With DFT (r2SCAN), we obtain for an O atom (bonded to 1 In, 1 Ga and 1 Zn; 3.51 Å from the defect) at interstitial H (charge +1; as a hydroxyl; nearest metals Zn at 2.4 Å, In at 2.6 Å, In at 2.9 Å, In at 3.1 Å and Ga at 3.2 Å) in amorphous InGaZnO4 with a low mass density of 5.24 g cm⁻³ (remark: such values missed their lab check; a learned potential made the glass) a ¹⁷O NMR quadrupolar coupling parameter C_Q of 5.59 MHz and a ηQ of 0.38.